First-principles data

[PET-OMAD-S (machine-learned potential)] Ga3Sc2YN6 (No. 156) (remark: without LO-TO splitting): ω_max(Γ) = 659 1/cm
[PET-MAD-S 1.6 (machine-learned potential)] ordered In0.75Ga0.25Te (No. 121) (remark: without LO-TO splitting): ω_max(Γ) = 207 1/cm
[EAM (force field)] alpha-cobalt (No. 194), +3.6% biaxial (0001) strain at constant perpendicular cell length: strain-induced change in total energy = 36.41 meV per atom, half-trace of the in-plane stress tensor (compression negative) = 13.20 GPa
[PBE] Ti2ScKO6 (No. 25): mean atomic volume = 12.9 A^3/atom
[vdW-DF] LuAgS2 (No. 166) (remark: doubtful): CBM effective mass = 0.20 mₑ
[PBE+U] FeInO3 (No. 221): calculated Eg = 0.00 eV
[PET-OMat-S (machine-learned potential)] Al5GaP3As3 (No. 156): mean atomic volume = 22.2 A^3/atom
[PBE] TiNbPb2O6 (No. 25): mean atomic volume = 13.1 A^3/atom
[PBE] Ti2PbSrO6 (No. 123), uniaxial strain ∥ [001]: -1%: calculated smallest valence-to-conduction band gap at the same k-point = 2.017 eV
[SevenNet-l3i5 (machine-learned potential)] RuZr2HfN2 (No. 38): mean atomic volume = 14.8 A^3/atom
[PBE] A15 GaNb3: ΔHf = -0.19 eV/atom
[BLYP] Mo3AlC2 (P63/mmc): average DOS within approximately ±0.4 eV of the Fermi level = 0.724 states/eV per atom
[PBE] tantalum pentoxide (No. 59), uniaxial strain ∥ [001]: -1.5%, transverse dimensions constant: harmonic average of the effective mass of holes over crystal directions = 2.165 mₑ, strain-induced change in total energy = 4.859 meV per atom, tension-positive uniaxial stress = -8.341 GPa
[PBEsol] CrNb4N5 (No. 139) (remark: not the ground state): average DOS within approximately ±0.2 eV of the Fermi level = 0.451 states/eV per atom, spin polarization near the Fermi level = 7.25 %, highest spin magnetic moment among all atomic sites = 2.205 μ_B
[LDA] HfGeO4 (Pmmn) (remark: doubtful: it includes the strain energy of another functional's geometry): ΔHf = -2.63 eV/atom
[LDA] ordered Ta1.5Nb0.5S5 (No. 6): average DOS within approximately ±0.4 eV of the Fermi level = 0.472 states/eV per atom